Mn₃RuIn₄Sn₄ [P4] by BEEF-vdW (remark: doubtful: it includes the strain energy of another functional's geometry) → ΔH_mix relative to RuInSn (P4/mbm) and MnInSn (P4/mbm) -26.17 meV atom⁻¹